Computed values

## amorphous InGaZnO4 of low density (5.24 g/cm³), O atom (neighbours Zn at 1.92 Å (which has 4 O), Zn at 2.00 Å (4 O), In at 2.21 Å (5 O), In at 2.23 Å (6 O)), defect-free, quenched sample 5, 1 eV broadening, energy scale calibrated to ZnO's measured peak
r2SCAN with a full core hole results
remark: such values missed their lab check; a learned potential made the glass
onset of the O K-edge absorption (where the cross-section reaches 0.25 Mb): 532.23 eV
centroid of the O K-edge absorption (over 528 to 548 eV): 538.52 eV
peak energy of the O K-edge absorption (1st of 2 peaks): 534.0 eV
peak energy of the O K-edge absorption (2nd of 2 peaks): 538.7 eV